Crystal	Space group	Case	Theory	Remark	Result
In3Ga2AsNSb3	P1	-	PBEsol+D3(BJ)	doubtful: it includes the strain energy of another functional's geometry	formation energy from the elements -0.06 eV atom⁻¹
monoclinic SbVS4	P2/m	two-dimensional crystal, 1-layer slab	rev-vdW-DF2	-	cleavage energy E_cl 0.31 J/m^2